Compound  System  Theory  Remark  Initial-state chemical shift of the Ga 1s binding energy from its mean in the defect-free film [eV]  Initial-state Ga 1s core-level shift (CLS) from the same atom's binding energy in the pristine structure [eV]
Ga-Zn-O in the amorphous phase (Ga:Zn at. ratio 1:1)  Ga atom (bonded to 5 O; 3.65 Å from the defect) at an O vacancy with one H 2.2 Å away (charge -1; as H on metal; the missing O was bonded to 1 Ga and 3 Zn; the metals nearest to the vacant site are Ga at 1.5 Å, Zn at 1.7 Å, Zn at 1.8 Å, Zn at 2.0 Å and Ga at 3.3 Å)  r²SCAN  not checked against measurements; a learned potential made the glass; metals trap two of the electrons; without the cell's charged background, about 0.2 eV higher per unit of positive charge; with the core hole its sign may differ  0.10  0.00
Ga-Zn-O in the amorphous phase (Ga:Zn at. ratio 5:1)  Ga atom (bonded to 5 O; 3.23 Å from the defect) at interstitial H (charge -1; as a hydroxyl; nearest metals Ga at 2.4 Å, Ga at 2.5 Å, Ga at 2.9 Å, Ga at 3.0 Å and Ga at 3.2 Å)  r²SCAN  not checked against measurements; a learned potential made the glass; metals trap two of the electrons; includes a lasting rearrangement of the glass; without the cell's charged background, about 0.2 eV higher per unit of positive charge; with the core hole its sign may differ  -0.15  -0.24
a-Ga₂O₃  Ga atom (bonded to 4 O; 2.39 Å from the defect) at interstitial H (charge -1; as a hydroxyl; nearest metals Ga at 2.4 Å, Ga at 2.4 Å, Ga at 2.6 Å, Ga at 2.6 Å and Ga at 2.6 Å)  r²SCAN  not checked against measurements; a learned potential made the glass; metals trap two of the electrons; includes a lasting rearrangement of the glass; without the cell's charged background, about 0.2 eV higher per unit of positive charge; with the core hole its sign may differ  0.00  0.12
amorphous Ga-Zn oxide (Ga:Zn = 2:1)  Ga atom (with a share of the trapped electrons; neighbours O at 1.86, 1.87 and 2.05 Å; nearest metal Zn at 2.40 Å; 2.12 Å from the defect) at an O vacancy with one H 2.5 Å away (charge -1; as H on metal; the missing O was bonded to 2 Ga and 2 Zn; the metals nearest to the vacant site are Zn at 1.6 Å, Ga at 2.1 Å, Ga at 2.2 Å, Zn at 2.4 Å and Ga at 3.6 Å)  r²SCAN  not checked against measurements; a learned potential made the glass; metals trap two of the electrons; without the cell's charged background, about 0.2 eV higher per unit of positive charge; with the core hole its sign may differ  -0.48  -0.59
In-Ga-O in the amorphous phase (In:Ga at. ratio 1:5)  Ga atom (neighbours O at 1.90, 1.91 and 1.93 Å; H at 1.54 Å; nearest metal Ga at 2.86 Å; 1.54 Å from the defect) at interstitial H (charge -1; as H on metal; nearest metals Ga at 1.5 Å, Ga at 3.0 Å, Ga at 3.0 Å, Ga at 3.2 Å and Ga at 3.3 Å)  r²SCAN  not checked against measurements; a learned potential made the glass; usually not the lowest form at this charge; without the cell's charged background, about 0.2 eV higher per unit of positive charge; with the core hole its sign may differ  -0.13  -0.68
amorphous indium gallium zinc oxide with an atomic ratio of In:Ga:Zn = 2:1:3  Ga atom (bonded to 5 O; 2.66 Å from the defect) at an O vacancy with one H 3.6 Å away (charge -1; as H on metal; the missing O was bonded to 1 In, 2 Ga and 1 Zn; the metals nearest to the vacant site are Ga at 1.3 Å, In at 1.7 Å, Zn at 2.7 Å, Ga at 3.1 Å and Zn at 3.3 Å)  r²SCAN  not checked against measurements; a learned potential made the glass; metals trap two of the electrons, and in HSE06 such forms are almost never as stable as charge +1; without the cell's charged background, about 0.2 eV higher per unit of positive charge; with the core hole its sign may differ  -0.30  -0.21
amorphous In-Ga-Zn oxide (In:Ga:Zn = 2:3:1)  Ga atom (bonded to 5 O; 3.02 Å from the defect) at interstitial H (charge -1; as H on metal; nearest metals Ga at 1.7 Å, In at 1.9 Å, Ga at 2.8 Å, Ga at 3.0 Å and Ga at 3.0 Å)  r²SCAN  not checked against measurements; a learned potential made the glass; usually not the lowest form at this charge; without the cell's charged background, about 0.2 eV higher per unit of positive charge; with the core hole its sign may differ  0.20  -0.06
amorphous indium gallium zinc oxide with an atomic ratio of In:Ga:Zn = 1:4:1  Ga atom (bonded to 4 O; 3.55 Å from the defect) at an O vacancy (charge 0; the missing O was bonded to 1 In and 2 Ga; nearest metals Ga at 1.3 Å, In at 1.9 Å, Ga at 2.0 Å, Zn at 3.3 Å and Ga at 3.4 Å)  r²SCAN  not checked against measurements; a learned potential made the glass; with the core hole its sign may differ  -0.09  -0.05
In-Ga-O in the amorphous phase (In:Ga at. ratio 1:1)  Ga atom (bonded to 5 O; to 4 O without the defect; 3.71 Å from the defect) at an O vacancy with one H 2.4 Å away (charge -1; as H on metal; the missing O was bonded to 1 In and 2 Ga; the metals nearest to the vacant site are Ga at 1.3 Å, In at 1.9 Å, Ga at 2.2 Å, Ga at 3.6 Å and In at 3.6 Å)  r²SCAN  not checked against measurements; a learned potential made the glass; metals trap two of the electrons, and in HSE06 such forms are almost never as stable as charge +1; without the cell's charged background, about 0.2 eV higher per unit of positive charge; with the core hole its sign may differ  -0.14  -0.36
amorphous indium gallium zinc oxide with an atomic ratio of In:Ga:Zn = 2:1:2  Ga atom (bonded to 5 O; to 4 O without the defect; 2.69 Å from the defect) at an O vacancy (charge 0; the missing O was bonded to 2 Ga and 1 Zn; nearest metals Ga at 1.3 Å, Zn at 1.9 Å, Ga at 2.7 Å, Zn at 2.8 Å and In at 3.4 Å)  r²SCAN  not checked against measurements; a learned potential made the glass; includes a lasting rearrangement of the glass; with the core hole its sign may differ  0.55  0.45
InGaZnO₄ in a low-density amorphous state at 5.24 g/cm³  Ga atom (bonded to 5 O; 3.65 Å from the defect) at an O vacancy with one H 2.5 Å away (charge -1; as H on metal; the missing O was bonded to 2 In and 2 Zn; the metals nearest to the vacant site are In at 1.7 Å, Zn at 1.8 Å, In at 2.1 Å, Zn at 2.3 Å and Ga at 3.4 Å)  r²SCAN  not checked against measurements; a learned potential made the glass; it may ionize in a larger cell; metals trap two of the electrons, and in HSE06 such forms are almost never as stable as charge +1; without the cell's charged background, about 0.2 eV higher per unit of positive charge; with the core hole its sign may differ  -0.58  -0.02
amorphous indium gallium zinc oxide with an atomic ratio of In:Ga:Zn = 3:2:1  Ga atom (bonded to 5 O; 3.83 Å from the defect) at interstitial H (charge +1; as a hydroxyl; nearest metals Ga at 2.2 Å, Ga at 2.4 Å, Zn at 2.5 Å, In at 3.0 Å and In at 3.0 Å)  r²SCAN  not checked against measurements; a learned potential made the glass; without the cell's charged background, about 0.2 eV higher per unit of positive charge; with the core hole its sign may differ  0.10  0.07